Simulation summary

dimerized silicon (100)-(2×1) with one Si–H bond per dimer atom, reaction Si-H* + BCl3 → Si-Cl* + BHCl2 (ligand's swap with surface hydrogen), cell area 1.18 nm² / r2SCAN+rVV10 / saddle-point distance R(Si···Cl) of the bond formed in the reaction: 2.67 Å / saddle-point distance R(B···H) of the bond formed in the reaction: 1.28 Å / TS bond length of the scissile Si-H bond: 1.73 Å / TS bond length of the scissile B-Cl bond: 1.89 Å